{"formula": "tetragonal TiBi₂HgO₆", "sg": "P4mm", "xc": "DFT-LDA", "hole mass (harmonic mean over directions) [m_e]": 1.014}